First-principles data

rhombohedral Zr₂Ir₃In₂(0001) [R-3m] by r2SCAN -> work function 4.4 eV
monoclinic TaBeGa(111) [C2/m] by r2SCAN -> work function 4.8 eV